| formula | symmetry | method | remark | formation energy per atom [eV atom⁻¹] |
|---|---|---|---|---|
| VCrO3 | R32 | revTPSS | doubtful: it includes the strain energy of another functional's geometry | -2.1 |